Calculated properties

Formula & Symmetry & System & Method & Remark & Result \\
\hline
titanium ditelluride (TiTe2) & P63mc, No. 186 & using the ZrTe2 cell parameters & HSE06+D3(BJ) & doubtful: the average over energy may be far from the value at the Fermi level itself, and can even change the other way & electronic density of states near the Fermi level (within about 0.2 eV) 0.256 states/eV per atom \\
TiCo4Pt & F-43m, No. 216 & under biaxial strain of -0.5% in the (111) plane & r2SCAN+rVV10 & doubtful & electronic density of states near the Fermi level (within about 0.2 eV) 1.099 states/eV per atom; spin polarization near the Fermi level -57.16 %; largest atomic spin magnetic moment 1.872 μB; orbital moment of the most magnetic element 0.044 μB; energy relative to the unstrained structure 0.650 meV per atom; average in-plane stress (tensile positive) -1.761 GPa \\
Ba2CoF6 & I4/mmm, No. 139 & - & r2SCAN & - & electronic density of states near the Fermi level (within about 0.2 eV) 0.487 states/eV per atom; spin polarization near the Fermi level -100 %; largest atomic spin magnetic moment 2.740 μB \\
ScNi4Li & F-43m, No. 216 & - & OFR2 & - & electronic density of states near the Fermi level (within about 0.2 eV) 0.895 states/eV per atom \\
TaMo2CN2 & P3m1, No. 156 & - & MS2 & - & electronic density of states near the Fermi level (within about 0.2 eV) 0.336 states/eV per atom \\
Ir2AgCu3Al2 & R3m, No. 160 & under biaxial strain of -1% in the (0001) plane & PBEsol & - & electronic density of states near the Fermi level (within about 0.2 eV) 0.444 states/eV per atom; energy relative to the unstrained structure 3.541 meV per atom; average in-plane stress (tensile positive) -4.050 GPa \\
V6WFe & P4/mmm & - & OFR2 & - & electronic density of states near the Fermi level (within about 0.2 eV) 1.032 states/eV per atom \\
Y2Al3Si2 & C2/m, No. 12 & - & HSE06 & - & electronic density of states near the Fermi level (within about 0.2 eV) 0.258 states/eV per atom \\
Sc3Pd2Zn3Ga & P-6 & - & vdW-DF-C09 & doubtful & electronic density of states near the Fermi level (within about 0.2 eV) 0.610 states/eV per atom \\
V3Al2 & P4/mbm & at 10 GPa & LDA & - & electronic density of states near the Fermi level (within about 0.2 eV) 0.506 states/eV per atom \\
CaYLi2Ga2 & P-3m1, No. 164 & - & HSE06 & - & electronic density of states near the Fermi level (within about 0.2 eV) 0.493 states/eV per atom \\
TaAg & P4/nmm, No. 129 & using the TaPd cell parameters & PBEsol & - & electronic density of states near the Fermi level (within about 0.2 eV) 0.836 states/eV per atom; ⟨vF⟩ 3.936 10⁵ m/s \\